DFT results

Mo$_4$Ru$_3$Al in P4/mmm, #123, cell parameters taken from Ta$_4$Ru$_3$Al / GGA-PBEsol / density of states within about 0.2 eV of the Fermi energy 1.066 states/eV per atom
HfZrGe$_2$As$_2$ in P4mm, #99 / r²SCAN (remark: doubtful) / density of states within about 0.2 eV of the Fermi energy 0.336 states/eV per atom
NbMo$_2$Se$_2$Te$_4$ in P3m1, #156, (0001) biaxial strain, ε$_∥$ = -4.5%, ε$_⊥$ = 0 / r2SCAN+rVV10 / density of states within about 0.2 eV of the Fermi energy 0.424 states/eV per atom / energy relative to the unstrained structure 57.00 meV per atom / average of the two in-plane principal stresses (tension taken as positive) -8.931 GPa
Zr$_2$NTe in P6$_3$/mmc, #194 / LDA / density of states within about 0.2 eV of the Fermi energy 0.381 states/eV per atom
Sr$_6$PtAg in Amm2, #38 / AM05 / density of states within about 0.2 eV of the Fermi energy 0.819 states/eV per atom
WRu$_2$Ni in P4/mmm, #123, uniaxially strained by +2% along [001], zero transverse strain / r²SCAN / density of states within about 0.2 eV of the Fermi energy 0.551 states/eV per atom / Fermi-surface average of v$_F$ 4.820 10⁵ m/s / energy relative to the unstrained structure 7.100 meV per atom / uniaxial stress (tension positive) 8.384 GPa
MgZnIn in P-62m / HSE06 / density of states within about 0.2 eV of the Fermi energy 0.276 states/eV per atom
ScNi$_4$Cu in F-43m, #216 / WC / density of states within about 0.2 eV of the Fermi energy 1.048 states/eV per atom
LaYIrPd in F-43m / rVV10 / density of states within about 0.2 eV of the Fermi energy 0.612 states/eV per atom / Fermi-surface average of v$_F$ 5.372 10⁵ m/s
Ta6O in C2/m, +2.4% biaxial strain in the (001) plane, other dimensions held / GGA-PBEsol / density of states within about 0.2 eV of the Fermi energy 0.529 states/eV per atom / energy relative to the unstrained structure 27.95 meV per atom / average of the two in-plane principal stresses (tension taken as positive) 11.06 GPa
MoPt$_2$ in I4/mmm, #139, cell parameters taken from TaPt$_2$ / rev-vdW-DF2 (remark: doubtful: the average over energy may be far from the value at the Fermi level itself, and can even change the other way) / density of states within about 0.2 eV of the Fermi energy 0.850 states/eV per atom
MAX-phase Zr$_2$InN / HSE06 / density of states within about 0.2 eV of the Fermi energy 0.333 states/eV per atom